Simulation summary

Ga_Si (4-fold site) in plutonium platinum silicide (PuPt2Si2) [P4/nmm] (25% Ga substitution) was studied in SCAN+rVV10 (remark: not the ground state), where its density of states N(E) averaged over approximately E_F ± 0.4 eV equals 1.794 states/eV per atom, its spin polarization P close to the Fermi level equals 73.45 %, its total magnetization of the cell equals 10.79 μ_B and its maximum atom-resolved spin moment equals 5.243 μ_B.
lanthanum gallium silicide (LaGa2Si2) [P-3m1] was studied in DFT (LDA), where its density of states N(E) averaged over approximately E_F ± 0.2 eV equals 0.381 states/eV per atom.
Ir_Ta in B-Ta2O5 [C2/c] (25% Ir substitution) was studied in DFT-PBEsol (remark: doubtful: the moment doesn't fit the electron count, so bands are partly filled on this k-mesh), where its total magnetization of the cell equals 0.797 μ_B and its maximum atom-resolved spin moment equals 0.325 μ_B.
A (001)-oriented surface of barium phosphide (Ba5P4) [Cmce] (8.3 Å thick layer) was studied in mBEEF, where its electron affinity (EA) equals 1.3 eV.
GaAl2As3 [Cmc21] was studied in DFT (LDA), where its electron effective mass m* equals 0.28 mₑ.
Within DFT-PBEsol, the V-Cr-Mn compound V4CrMn3 [P4/mmm] (remark: doubtful: the average over energy may be far from the value at the Fermi level itself, and can even change the other way) is found to have a density of states N(E) averaged over approximately E_F ± 0.4 eV of 0.582 states/eV per atom.
The (100) surface of BaCaCdPAs [Cmc21] (8.7 Å film) was studied in DFT-PBEsol, where its ionization potential (IP) equals 3.8 eV.
Tl_In (site 2 of 3) in Pt-In compound Pt3In2 [P63/mmc] (substituted fraction x = 1/16) was studied in r²SCAN+SOC (remark: doubtful: it includes the strain energy of another functional's geometry), where its substitution energy E_sub equals 1.1 eV.
Within PET-OMat-S (machine-learned potential), the La-Ni compound La2Ni [C2/m] is found to have a frequency of the lowest Γ-point optical mode (negative values denote imaginary frequencies) of 36.18 cm^-1.
Bi_Nb in Heusler AlRu2Nb (substituted fraction x = 1/8) was studied in r²SCAN+SOC, where its substitution energy E_sub equals 3.3 eV.
Pb substituting for Si (site 3 of 3) in Y2Ir3GaSi4 [C222] (1 in 12) was studied in DFT-r2SCAN, where its substitution energy E_sub equals 1.6 eV.
Within DFT-r2SCAN, the (001) surface of Nb5Ru6Pt [Immm] (12.7 Å film) is found to have an average distance from each atom to its closest neighbor of 2.612 Å, a z_max − z_min of the slab's atomic positions of 11.15 Å and a shortest interatomic distance of 2.478 Å.
Within PET-OMat-S (machine-learned potential), Rh substituting for Sr in infinite-layer SrCuO2 [P4/mmm] (1 in 8) is found to have a substitution energy E_sub of 6.1 eV.
Within MACE-MPA-0 (machine-learned potential), chalcopyrite SnCdAs2 [I-42d] is found to have a ΔH_f of -0.1 eV per atom. When it is measured, the formation enthalpy is -60.7 kJ/mol.
A (001)-oriented surface of Hf-Mn-Zn compound Hf6MnZn5 [Immm] (6.8 Å thick layer) was studied in DFT-r2SCAN, where its work function equals 4.5 eV.
A (010)-oriented surface of Mn-Ir-Ni compound MnIr2Ni6 [P-1] (8.5 Å thick layer) was studied in DFT-PBEsol (remark: not the ground state; doubtful: the cell isn't fully relaxed), where its total magnetic moment per atom equals 0.2 Bohr magnetons per atom.
Within SOGGA, neutral P_Ru in cobalt ruthenium phosphide (CoRuP2) [P21/m] (32-atom supercell) is found to have a density of states N(E) averaged over approximately E_F ± 0.4 eV of 0.495 states/eV per atom.
A (100)-oriented surface of CuAsTe3 [Cmc21] (8.5 Å thick layer) was studied in DFT-HSE06, where its ionization potential (IP) equals 5.0 eV.
Within DFT-r2SCAN, Ag substituting for Cu (site 2 of 5) in Y2Cu7Al [P-4m2] (1 in 28) is found to have a density of states N(E) averaged over approximately E_F ± 0.4 eV of 0.496 states/eV per atom.
Within DFT-PBEsol, neutral Sn_S (site 2 of 2) in Sn3PS4F3 [R3] (33-atom supercell) is found to have a mean outward displacement of first-shell atoms from the defect site of -0.268 Å and a largest displacement magnitude among host-lattice atoms of 1.465 Å.
Within SG4, the Hf-Rh-Co compound Hf3RhCo2 [Cmmm] is found to have a density of states N(E) averaged over approximately E_F ± 0.2 eV of 1.038 states/eV per atom.
Sc2SeS [P63/mmc] was studied in DFT-HSE06, where its computed band-gap energy equals 0.0 eV.
Neutral v_Ba (site 2 of 2) in barium silver arsenide (Ba8AgAs5) [I-4] (vs. pure elements, 28 atoms/cell) was studied in MS0 (remark: doubtful: it includes the strain energy of another functional's geometry), where its energy of formation equals 1.9 eV.
CaRb2Cl2I2 [I4/mmm] was studied in PET-MAD-S 1.6 (machine-learned potential), where its bulk modulus equals 16 GPa.
Within HSEsol, neutral v_Ag (next to 6 Ag, 2 Au and 4 Pt) in Pt-Au-Ag compound PtAuAg2 [Pmm2] (32-atom supercell) is found to have a density of states N(E) averaged over approximately E_F ± 0.4 eV of 0.276 states/eV per atom.
the Hf-Ga-Al compound Hf2Ga2Al [P4/mbm] was studied in DFT-r2SCAN, where its lattice constant a equals 6.641 Å and its lattice parameter c equals 4.012 Å.
Within DFT-HSE06, Pb substituting for As in LiRaAgAs2 [I-4m2] (1 in 10) is found to have a density of states N(E) averaged over approximately E_F ± 0.4 eV of 0.152 states/eV per atom.
TaS2H [R3m] was studied in r²SCAN+D3(BJ), where its ΔH_f equals -1.1 eV per atom.
Cl substituting for Se (site 3 of 4) in Ti2WMoSe8 [Imm2] (1 in 16) was studied in GFN1-xTB (tight binding) (remark: doubtful: it relaxed to a cell whose proportions differ from the given one's by over 8%), where its density of states N(E) averaged over approximately E_F ± 0.4 eV equals 0.676 states/eV per atom.
Ru substituting for Co in CaCo2SiP [I4mm] (1 in 10) was studied in SevenNet-0 (machine-learned potential), where its substitution energy E_sub equals -0.1 eV.
Ru_Rh in rhodium bismuth selenide (RhBiSe) [P213] (substituted fraction x = 1/8) was studied in DFT-r2SCAN, where its lattice constant a equals 6.336 Å, its average of the 6 shortest interatomic distances from the doping site equals 2.609 Å and its per-atom volume change ΔV/V_0 equals -0.210 %.
Within DFT-PBEsol, the W-Mo-Co compound W2MoCo3 [Pmm2] is found to have a bulk modulus of 291 GPa.